DFT results

GaAl$_{3}$S$_{4}$I$_{4}$ (space group Cm); DFT-LDA; hole effective mass m$_{h}$* harmonically averaged over directions: 0.794 m₀
ordered In$_{0.6}$Ga$_{0.4}$P (space group I$\bar{4}$m2); r2SCAN meta-GGA; hole effective mass m$_{h}$* harmonically averaged over directions: 0.203 m₀
TiBaP$_{2}$O$_{8}$ (space group P$\bar{3}$); EV93; hole effective mass m$_{h}$* harmonically averaged over directions: 3.173 m₀
AsNbO$_{4}$ (space group P$\bar{1}$); r2SCAN+D3(BJ)-ATM; hole effective mass m$_{h}$* harmonically averaged over directions: 1.762 m₀
CuTeSeCl (space group P21/c), sheet, 2 layers; DFT-LDA; hole effective mass m$_{h}$* harmonically averaged over directions: 1.251 m₀
TiInAg$_{3}$Se$_{4}$ (space group P$\bar{4}$3m); HSE06 hybrid DFT; hole effective mass m$_{h}$* harmonically averaged over directions: 0.635 m₀
In$_{4}$CdP$_{4}$Se (space group R3m); DFT (PBEsol); hole effective mass m$_{h}$* harmonically averaged over directions: 0.117 m₀; arithmetic mean of the Voigt and Reuss shear moduli: 28.11 GPa; Young's modulus (Voigt–Reuss–Hill average): 73.48 GPa; elastic tensor component C$_{11}$: 107.6 GPa; elastic tensor component C$_{12}$: 43.86 GPa
Rb2PdBrCl2I (space group Amm2); LAK (remark: doubtful); hole effective mass m$_{h}$* harmonically averaged over directions: 1.764 m₀
MgB$_{2}$S$_{4}$ (space group I4/m); r2SCAN+D3(BJ)-ATM; hole effective mass m$_{h}$* harmonically averaged over directions: 0.664 m₀
WSSe (space group Pnma), sheet, 2 layers; rev-vdW-DF2; hole effective mass m$_{h}$* harmonically averaged over directions: 1.078 m₀
Hg2TeO4 (space group P2/c); rev-vdW-DF2 (remark: doubtful); hole effective mass m$_{h}$* harmonically averaged over directions: 0.719 m₀
InAlMgTe$_{4}$ (space group Ama2); r2SCAN meta-GGA; hole effective mass m$_{h}$* harmonically averaged over directions: 0.440 m₀; E$_{mix}$ (ref. MgAl$_{2}$Te$_{4}$ and MgIn$_{2}$Te$_{4}$, both Ama2): 6.558 meV/atom
Bi$_{3}$Ca$_{3}$As$_{2}$PSe$_{2}$S (space group P1); GLLB-SC; hole effective mass m$_{h}$* harmonically averaged over directions: 0.512 m₀
Sc$_{2}$O$_{2}$ClBr (space group Pmm2), two-dimensional (2D) nanosheet, 2 monolayers; r2SCAN+D3(BJ); hole effective mass m$_{h}$* harmonically averaged over directions: 1.146 m₀
RhAgRb$_{2}$Cl$_{6}$ (space group Fm$\bar{3}$m); DFT (PBEsol); hole effective mass m$_{h}$* harmonically averaged over directions: 2.416 m₀; arithmetic mean of the Voigt and Reuss shear moduli: 14.93 GPa; Young's modulus (Voigt–Reuss–Hill average): 39.85 GPa; elastic tensor component C$_{11}$: 65.94 GPa; elastic tensor component C$_{12}$: 27.21 GPa
U2S3OCl4 (space group R3m); LDA+U; hole effective mass m$_{h}$* harmonically averaged over directions: 2.528 m₀
PtSn$_{4}$S$_{5}$Se$_{5}$ (space group Cm); rev-vdW-DF2 (remark: doubtful); hole effective mass m$_{h}$* harmonically averaged over directions: 0.450 m₀
PtMn$_{3}$S$_{8}$ (space group R$\bar{3}$m), two-dimensional (2D) nanosheet, 1L; HISS; hole effective mass m$_{h}$* harmonically averaged over directions: 0.483 m₀; max. atomic spin moment m$_{s}$: 3.543 Bohr magnetons
SnNa$_{2}$I$_{2}$Cl$_{2}$ (space group Cmmm); DFT (PBEsol); hole effective mass m$_{h}$* harmonically averaged over directions: 0.566 m₀; largest normal-mode wavenumber at the simulation cell's Brillouin-zone center: 171.3 1/cm; E$_{mix}$ (ref. Na$_{2}$SnI$_{4}$ and Na$_{2}$SnCl$_{4}$, both Cmmm): 6.361 meV/atom
AlCrSe$_{3}$ (space group P2$_{1}$/m), two-dimensional (2D) nanosheet, 2 monolayers; HSE06 hybrid DFT; hole effective mass m$_{h}$* harmonically averaged over directions: 0.452 m₀; max. atomic spin moment m$_{s}$: 3.143 Bohr magnetons
Ba$_{2}$CdAsBi (space group Cmc2$_{1}$); TASK; hole effective mass m$_{h}$* harmonically averaged over directions: 0.355 m₀
Re2SeTe3 (space group P-1, #2); r2SCAN+rVV10; hole effective mass m$_{h}$* harmonically averaged over directions: 0.582 m₀
LiCd2GaSe4 (space group I-42m); DFT (PBEsol); hole effective mass m$_{h}$* harmonically averaged over directions: 0.320 m₀; arithmetic mean of the Voigt and Reuss shear moduli: 15.95 GPa; Young's modulus (Voigt–Reuss–Hill average): 42.75 GPa; elastic tensor component C$_{11}$: 58.08 GPa; elastic tensor component C$_{12}$: 35.93 GPa; elastic tensor component C$_{13}$: 39.11 GPa
ordered Ge$_{0.5}$Si$_{0.5}$O$_{2}$ (space group Pc); DFT (PBEsol) (remark: doubtful); hole effective mass m$_{h}$* harmonically averaged over directions: 3.748 m₀
Li$_{2}$MgSiSe$_{2}$S$_{2}$ (space group C2); optB88-vdW; hole effective mass m$_{h}$* harmonically averaged over directions: 1.391 m₀; arithmetic mean of the Voigt and Reuss shear moduli: 17.50 GPa; Young's modulus (Voigt–Reuss–Hill average): 45.98 GPa; largest normal-mode wavenumber at the simulation cell's Brillouin-zone center: 498.9 1/cm; E$_{mix}$ (ref. MgLi$_{2}$SiS$_{4}$ and MgLi$_{2}$SiSe$_{4}$, both I$\bar{4}$2m): 1.948 meV/atom; Poisson's ratio ν$_{H}$ in the Hill approximation: 0.314
Hg$_{3}$SnS$_{4}$ (space group I$\bar{4}$2m); optB88-vdW; hole effective mass m$_{h}$* harmonically averaged over directions: 0.926 m₀
AlSiO$_{3}$ (space group P$\bar{3}$1m); PBEsol+D3; hole effective mass m$_{h}$* harmonically averaged over directions: 0.836 m₀
ScSeCl (space group Pmmn), two-dimensional (2D) nanosheet, 2 monolayers; EV93; hole effective mass m$_{h}$* harmonically averaged over directions: 0.392 m₀
PdLiRbF$_{6}$ (space group P312); BEEF-vdW (remark: doubtful); hole effective mass m$_{h}$* harmonically averaged over directions: 7.056 m₀
ZnHgCdS$_{3}$ (space group C2); DFT (PBEsol); hole effective mass m$_{h}$* harmonically averaged over directions: 0.652 m₀
SnMnTl$_{2}$Cl$_{6}$ (space group R$\bar{3}$); DFT (PBEsol) (remark: not the ground state); hole effective mass m$_{h}$* harmonically averaged over directions: 0.479 m₀; arithmetic mean of the Voigt and Reuss shear moduli: 7.05 GPa; Young's modulus (Voigt–Reuss–Hill average): 19.52 GPa; elastic tensor component C$_{11}$: 45.25 GPa; elastic tensor component C$_{12}$: 30.11 GPa; elastic tensor component C$_{13}$: 20.89 GPa
TiBrCl (space group Cm); r2SCAN+D3(BJ) (remark: doubtful); hole effective mass m$_{h}$* harmonically averaged over directions: 1.010 m₀